| formula | case | functional | remark | sum of Cl atomic spin populations [electrons] | sum of F atomic spin populations [electrons] | sum of O atomic spin populations [electrons] | sum of Zr atomic spin populations [electrons] |
|---|---|---|---|---|---|---|---|
| monoclinic zirconium oxide | F(O)–Cl(O), defect charge -1, S = 1/2, O positions (3 × Zr, d_avg = 2.09 Å) and (3 × Zr, d_avg = 2.09 Å), ~C1 point symmetry | HSE06 | this charge is never the stable one | 0.01 | 0.00 | 0.29 | 0.69 |